1. a-InGaZnO4 at a low density of 4.75 g/cm³, Ga atom (bonded to 3 O; to 4 O without the defect; 1.73 Å from the defect) at an O vacancy (charge 0; the missing O was bonded to 2 Ga and 1 Zn; nearest metals Zn at 1.3 Å, Ga at 1.6 Å, Ga at 1.7 Å, Ga at 3.5 Å and In at 3.8 Å): r2SCAN meta-GGA (remark: not checked against measurements; a learned potential made the glass; with the core hole its sign may differ) initial-state Ga 1s binding-energy shift (relative to its element's mean in the defect-free film) 0.37 eV, initial-state Ga 1s binding-energy shift (relative to the same atom without the defect) 0.63 eV